formula & space group & case & method & remark & substitution energy E_sub [eV] \\
\hline
BiAs2S4 & No. 1 & substitutional Te impurity at the As site (site 4 of 4), 1/8 substitution & rev-vdW-DF2 & doubtful: it includes the strain energy of another functional's geometry & 0.8 \\
CaSeO3 & No. 14 & substitutional In impurity at the Se site, 1/8 substitution & PET-OMat-S (machine-learned potential) & - & 1.3 \\
ordered Sn0.2Ge0.6Si0.2 & No. 8 & substitutional N impurity at the Ge site (site 1 of 6), 1/18 substitution & vdW-DF3-opt2 & doubtful: it includes the strain energy of another functional's geometry & 1.1 \\
Ge7S2SeTe4 & No. 8 & substitutional Sb impurity at the Te site (site 4 of 4), 1/12 substitution & PBEsol & doubtful: the cells may differ in a second way, such as a distortion that only some of them made, so their differences needn't come from the stated change & 0.9 \\
LaAuAs & P63/mmc & Sn substituting for As, 1 in 8 & PBEsol & - & 0.6 \\
Zr3GeN & No. 63 & substitutional Hf impurity at the Zr site (14-fold site), 1/18 substitution & AM05 & doubtful: it includes the strain energy of another functional's geometry & 0.1 \\
Cd2HgZnTe4 & Amm2 & Cu substituting for Zn, 1 in 4 & HSE06 & doubtful: it includes the strain energy of another functional's geometry & 1.5 \\
Nb3S4 & No. 176 & substitutional Al impurity at the Nb site, 1/12 substitution & OFR2 & doubtful: it includes the strain energy of another functional's geometry & 1.3 \\
theta-Al2O3 & - & substitutional Rh impurity at the Al site (6-fold site), 1/24 substitution & SG4 & - & 6.2 \\
Ca2AgAl7 & No. 21 & substitutional Sn impurity at the Al site (site 4 of 5), 1/21 substitution & PET-OMat-S (machine-learned potential) & - & 0.0 \\
CrB-type ZrSi & - & substitutional Zn impurity at the Si site, 1/12 substitution & LDA & doubtful: it includes the strain energy of another functional's geometry & 1.0 \\
Ta2MoSi2 & No. 127 & substitutional Al impurity at the Si site, 1/12 substitution & r²SCAN-L & doubtful: it includes the strain energy of another functional's geometry & 0.5 \\
Cs4CdZnPb2 & No. 12 & substitutional Ag impurity at the Cd site, 1/4 substitution & PET-OMat-S (machine-learned potential) & - & 0.3 \\
GeTe2 & No. 82 & substitutional Ga impurity at the Ge site, 1/10 substitution & rev-vdW-DF2 & doubtful: it includes the strain energy of another functional's geometry & -0.6 \\
BaMg2P2 & I4/mmm & Si substituting for P, 1 in 18 & optB88-vdW & doubtful: it includes the strain energy of another functional's geometry & 2.5 \\
ordered In0.75Al0.25As & No. 6 & substitutional Ge impurity at the Al site (site 1 of 2), 1/4 substitution & HSE06 & doubtful: it includes the strain energy of another functional's geometry & 1.9 \\
layered perovskite K2ZnF4 & - & substitutional S impurity at the F site (6-fold site), 1/20 substitution & r²SCAN+D3(BJ)-ATM & - & 5.9 \\
Y2IrSi2 & No. 12 & substitutional Ge impurity at the Si site (next to 1 Ir, 1 Si and 7 Y), 1/12 substitution & r²SCAN & - & -0.1 \\
Mg3Nb6O11 & No. 164 & substitutional Al impurity at the Mg site (6-fold site), 1/6 substitution & r²SCAN+rVV10 & - & 0.4 \\
MgZr3N & No. 63 & substitutional Ti impurity at the Zr site (15-fold site), 1/18 substitution & r²SCAN+D3(BJ)-ATM & - & 0.4 \\
Zn2PN3 & Cmc21 & Ge substituting for P, 1 in 6 & r²SCAN & - & 3.2 \\
HgZn2Se3 & No. 156 & substitutional In impurity at the Zn site (site 4 of 4), 1/12 substitution & r²SCAN & doubtful & 1.0 \\
NaHS & No. 160 & substitutional P impurity at the S site, 1/12 substitution & HSE06 & doubtful: it includes the strain energy of another functional's geometry & 3.1 \\
TiMo2VS8 & No. 156 & substitutional Se impurity at the S site (site 2 of 8), 1/24 substitution & PET-OMat-S (machine-learned potential) & doubtful: it includes the strain energy of another functional's geometry & 0.3 \\
wurtzite GaP & No. 186 & substitutional Li impurity at the Ga site, 1/18 substitution & SevenNet-0 (machine-learned potential) & - & 1.0 \\
fergusonite YNbO4 & No. 15 & substitutional Co impurity at the Nb site, 1/4 substitution & r²SCAN+rVV10 & - & 9.1 \\
MgTa2S4 & Imm2 & Sb substituting for S (4-fold site), 1 in 20 & AM05 & doubtful: it includes the strain energy of another functional's geometry & 2.9 \\
Na2Ge3P3 & No. 2 & substitutional Mg impurity at the Na site (12-fold site), 1/8 substitution & LDA & doubtful: it includes the strain energy of another functional's geometry & 1.0 \\
YSc4In3N8 & P2/m & Ca substituting for Sc (site 2 of 2), 1 in 12 & PBEsol & - & 2.9 \\
TaNb2VN4 & No. 25 & substitutional Pb impurity at the Ta site, 1/4 substitution & r²SCAN & - & 7.9 \\
Pd3Ni3In14 & No. 160 & substitutional Co impurity at the Ni site, 1/6 substitution & PBEsol & - & 0.6 \\
Zr3GeO8 & I-42m & La substituting for Zr (4-fold site), 1 in 6 & revTPSS & doubtful: it includes the strain energy of another functional's geometry & 3.0 \\